Simulation summary

Crystal	Symmetry	Case	Theory	Remark	Result	measured
CrVS4	P2/m	-4.5% biaxial strain in the (001) plane	optB88-vdW	doubtful	near-Fermi-level density of states (DOS, window half-width ≈ 0.4 eV) 0.483 states/eV per atom	-
Bi2Te	#164	biaxially strained by +0.75% in the (0001) plane	LDA	doubtful	near-Fermi-level density of states (DOS, window half-width ≈ 0.4 eV) 0.526 states/eV per atom	-
Mn	Fmmm	at 20 GPa	PBE	-	near-Fermi-level density of states (DOS, window half-width ≈ 0.4 eV) 1.718 states/eV per atom; maximum local spin moment 0.951 Bohr magnetons	Mn (α, I-43m) at ambient pressure: ordered moment 0.5 μB (for Mn, neutron diffraction)
RuTiV2O8	#8	-	PBEsol	-	near-Fermi-level density of states (DOS, window half-width ≈ 0.4 eV) 0.289 states/eV per atom; near-EF spin polarization 23.04 %; maximum local spin moment 0.194 Bohr magnetons	-
PbSi7C4Ge4	#156	with the lattice vectors of SnSi7C4Ge4	PBE	-	near-Fermi-level density of states (DOS, window half-width ≈ 0.4 eV) 0.272 states/eV per atom	-
Ba3Mg2Hf3As10	#38	with the lattice vectors of Ba3Mg2Hf3Sb10	AM05	-	near-Fermi-level density of states (DOS, window half-width ≈ 0.4 eV) 0.389 states/eV per atom	-
AuAg9InSn	#99	-	PBEsol	-	near-Fermi-level density of states (DOS, window half-width ≈ 0.4 eV) 0.285 states/eV per atom	-
VZrTi2Si8	Amm2	-	r²SCAN	-	near-Fermi-level density of states (DOS, window half-width ≈ 0.4 eV) 0.348 states/eV per atom	-
HfZrNb2O8	P2	-	LDA	-	near-Fermi-level density of states (DOS, window half-width ≈ 0.4 eV) 0.466 states/eV per atom	-
NaNbO2	#164	-	revPBE	-	near-Fermi-level density of states (DOS, window half-width ≈ 0.4 eV) 0.459 states/eV per atom	-
Ta5TiC3Si3	#8	-	PBEsol	-	near-Fermi-level density of states (DOS, window half-width ≈ 0.4 eV) 0.426 states/eV per atom	-
CaHfAl5Sb5	Cm	+1% biaxial strain in the (010) plane	PBE	-	near-Fermi-level density of states (DOS, window half-width ≈ 0.4 eV) 0.425 states/eV per atom	-
Hf3NbFe8	P3m1	no spin	LDA	-	near-Fermi-level density of states (DOS, window half-width ≈ 0.4 eV) 1.504 states/eV per atom	-
C14 HfFe2	P63/mmc	at 15 GPa	PBEsol	-	near-Fermi-level density of states (DOS, window half-width ≈ 0.4 eV) 1.072 states/eV per atom; near-EF spin polarization -8.48 %; maximum local spin moment 1.402 Bohr magnetons	-
ZnNb2Se6	P42/mnm	at 2 GPa	PBEsol	-	near-Fermi-level density of states (DOS, window half-width ≈ 0.4 eV) 0.494 states/eV per atom	-
iron chromite	#227	-2% axial strain in the [110] direction	PBEsol	doubtful	near-Fermi-level density of states (DOS, window half-width ≈ 0.4 eV) 0.453 states/eV per atom; near-EF spin polarization 84.36 %	-
RuCo2NiSi8	P4/mmm	at 4 GPa	PBE	-	near-Fermi-level density of states (DOS, window half-width ≈ 0.4 eV) 0.343 states/eV per atom	-
B2 MgAu	Pm-3m	-	PBE	-	near-Fermi-level density of states (DOS, window half-width ≈ 0.4 eV) 0.276 states/eV per atom; maximum zone-centre vibrational frequency of the computational cell 276.6 cm⁻¹	-
TaNbSe5	#63	P = 1 GPa	r²SCAN	-	near-Fermi-level density of states (DOS, window half-width ≈ 0.4 eV) 0.465 states/eV per atom	-
HfMoCN	#6	-	PBEsol	-	near-Fermi-level density of states (DOS, window half-width ≈ 0.4 eV) 0.350 states/eV per atom	-
LuLaRu6Si4	#191	biaxially strained by -3% in the (0001) plane	PBEsol	-	near-Fermi-level density of states (DOS, window half-width ≈ 0.4 eV) 0.855 states/eV per atom; avg. in-plane stress (+ = tension) -10.03 GPa	-
MgCo6Si4Ge2	P3m1	-1% biaxial strain in the (0001) plane	optB86b-vdW	-	near-Fermi-level density of states (DOS, window half-width ≈ 0.4 eV) 0.502 states/eV per atom	-
W6ZnSiSe6	#174	-	LDA	-	near-Fermi-level density of states (DOS, window half-width ≈ 0.4 eV) 0.324 states/eV per atom	-
VSiC2	#156	NM calculation	PBE	-	near-Fermi-level density of states (DOS, window half-width ≈ 0.4 eV) 0.557 states/eV per atom; total energy referenced to the ferromagnetically initialised calculation 6.75 meV per V atom	-